Calculated properties

adlayer of iPr-amd on Ni(111), 1.32 nm² cell, iPr-amd: N,N'-diisopropylacetamidinate
functional: r²SCAN+rVV10//rev-vdW-DF2
remark: not checked against measurements; the surface itself rearranges; at best metastable in rev-vdW-DF2; a forced packing, past saturation; its magnetic state may differ from rev-vdW-DF2's
mean energy of formation per adspecies at a surface density of 3.0 nm⁻², relative to CH4(g), NH3(g) and H2(g): 8.18 eV

adlayer of SiH on the Si termination of MnP-type RhSi(011) in the b < a < c setting, surface cell area 1.58 nm²
functional: RPBE//rev-vdW-DF2
remark: not checked against measurements
average formation energy per adsorbate at a coverage of 0.6 nm⁻², relative to gas-phase SiH4 and H2: -0.37 eV
average formation energy per adsorbate at a coverage of 2.5 nm⁻², relative to gas-phase SiH4 and H2: -0.46 eV
average formation energy per adsorbate at a coverage of 5.1 nm⁻², relative to gas-phase SiH4 and H2: -0.41 eV
average formation energy per adsorbate at a coverage of 7.6 nm⁻², relative to gas-phase SiH4 and H2: -0.33 eV
average formation energy per adsorbate at a coverage of 10.1 nm⁻², relative to gas-phase SiH4 and H2: -0.19 eV
average formation energy per adsorbate at a coverage of 12.6 nm⁻², relative to gas-phase SiH4 and H2: 0.01 eV

Cl adlayer on PtSi(011) with Si termination, indexed with b < a < c, surface cell area 1.58 nm²
functional: optB88-vdW//rev-vdW-DF2
remark: not checked against measurements; the surface itself rearranges; lies above a mixture of thinner and denser layers in rev-vdW-DF2
integral formation energy per adsorbate at 8.9 nm⁻², referred to gaseous Cl2: -1.84 eV

SiCl adlayer on the Si-terminated WSi2(112) surface (tetragonal phase), surface cell area 1.24 nm²
functional: r²SCAN+rVV10//rev-vdW-DF2
remark: not checked against measurements; the surface itself rearranges
mean energy of formation per adspecies at a surface density of 6.4 nm⁻², relative to SiH4(g), HCl(g) and H2(g): -1.23 eV
mean energy of formation per adspecies at a surface density of 10.5 nm⁻², relative to SiH4(g), HCl(g) and H2(g): -0.95 eV

adlayer of TiCp on Si-terminated TiSi(210) (axes b < c < a), surface cell area 1.95 nm²
functional: r²SCAN+rVV10//rev-vdW-DF2
remark: not checked against measurements; may include the slab's own magnetism
mean formation energy per adsorbate at 3.1 per nm², against Ti(s), CH4(g) and H2(g): 4.71 eV

phosphorus adatom layer on the silicon-terminated CoSi2(111) surface, surface cell area 1.12 nm²
functional: rev-vdW-DF2
remark: not checked against measurements
average formation energy per adsorbate at a coverage of 16.1 nm⁻², relative to gas-phase PH3 and H2: -0.49 eV

C5H5 adsorbate layer on the iridium (211) surface, surface cell area 1.82 nm²
functional: rev-vdW-DF2
remark: not checked against measurements; a forced packing, past saturation
average formation energy per adsorbate at a coverage of 4.4 nm⁻², relative to gas-phase CH4 and H2: 4.65 eV
average formation energy per adsorbate at a coverage of 4.9 nm⁻², relative to gas-phase CH4 and H2: 5.05 eV

adlayer of CN on the Si-terminated (111) surface of NiSi2, surface cell area 1.15 nm²
functional: rev-vdW-DF2
remark: not checked against measurements; the surface itself rearranges; may be far too high, as forms that rebuild the surface were set aside
mean energy of formation per adspecies at a surface density of 15.6 nm⁻², relative to CH4(g), NH3(g) and H2(g): 2.98 eV

atomic fluorine adsorbed as a layer on Mo(111), surface cell area 1.2 nm²
functional: rev-vdW-DF2
remark: the surface itself rearranges
integral formation energy per adsorbate at 17.5 nm⁻², referred to gaseous F2: -3.54 eV
integral formation energy per adsorbate at 20.0 nm⁻², referred to gaseous F2: -3.46 eV

CH3C/CoAl(110), Al/Co-terminated surface, surface cell area 0.91 nm²
functional: r²SCAN+rVV10//rev-vdW-DF2
remark: not checked against measurements; the slab's lower magnetic state isn't used
average formation energy per adsorbate at a coverage of 1.1 nm⁻², relative to gas-phase CH4 and H2: 1.27 eV
average formation energy per adsorbate at a coverage of 2.2 nm⁻², relative to gas-phase CH4 and H2: 1.25 eV
average formation energy per adsorbate at a coverage of 3.3 nm⁻², relative to gas-phase CH4 and H2: 1.25 eV
average formation energy per adsorbate at a coverage of 4.4 nm⁻², relative to gas-phase CH4 and H2: 1.23 eV

OH adlayer on the Mo/Si-terminated (110) surface of tetragonal MoSi2, surface cell area 1.25 nm²
functional: RPBE//rev-vdW-DF2
remark: not checked against measurements; at best metastable in rev-vdW-DF2; lies above a mixture of thinner and denser layers in rev-vdW-DF2
average formation energy per adsorbate at a coverage of 12.0 nm⁻², relative to gas-phase H2O and H2: -0.17 eV

Br adatom overlayer on N/Ti-terminated TiN(100), surface cell area 1.07 nm²
functional: optB88-vdW//rev-vdW-DF2
remark: not checked against measurements
integral formation energy per adsorbate at 7.5 nm⁻², referred to gaseous Br2: -1.87 eV
integral formation energy per adsorbate at 8.4 nm⁻², referred to gaseous Br2: -1.76 eV
integral formation energy per adsorbate at 9.3 nm⁻², referred to gaseous Br2: -1.57 eV
integral formation energy per adsorbate at 11.2 nm⁻², referred to gaseous Br2: -1.28 eV

an adlayer of atomic Zr on Si-terminated ZrSi2(021) (axes c < a < b), 0.92 nm² cell
functional: optB88-vdW//rev-vdW-DF2
remark: not checked against measurements; at best metastable in rev-vdW-DF2; lies above a mixture of thinner and denser layers in rev-vdW-DF2
mean energy of formation per adsorbate from Zr(s) at 2.2 per nm²: -0.20 eV

an adlayer of Al(CH3) on Ru(10-11), 0.93 nm² cell
functional: rev-vdW-DF2
remark: not checked against measurements; at best metastable in rev-vdW-DF2; a forced packing, past saturation
mean formation energy per adsorbate at 11.9 per nm², against Al(s), CH4(g) and H2(g): -0.63 eV
mean formation energy per adsorbate at 13.0 per nm², against Al(s), CH4(g) and H2(g): -0.36 eV

NH2/NiSi(010) adlayer (Ni/Si-terminated substrate, axes b < a < c), surface cell area 1.16 nm²
functional: r²SCAN+rVV10//rev-vdW-DF2
remark: not checked against measurements; the surface itself rearranges; lies above a mixture of thinner and denser layers in rev-vdW-DF2; may be far too high, as forms that rebuild the surface were set aside
average formation energy per adsorbate at a coverage of 13.0 nm⁻², relative to gas-phase NH3 and H2: -0.33 eV

atomic fluorine adsorbed as a layer on Pt(111), surface cell area 1.29 nm²
functional: r²SCAN+rVV10//rev-vdW-DF2
integral formation energy per adsorbate at 0.8 nm⁻², referred to gaseous F2: -2.15 eV
integral formation energy per adsorbate at 2.3 nm⁻², referred to gaseous F2: -2.12 eV
integral formation energy per adsorbate at 4.7 nm⁻², referred to gaseous F2: -2.08 eV
integral formation energy per adsorbate at 7.0 nm⁻², referred to gaseous F2: -2.05 eV
integral formation energy per adsorbate at 9.3 nm⁻², referred to gaseous F2: -2.01 eV
integral formation energy per adsorbate at 11.7 nm⁻², referred to gaseous F2: -1.98 eV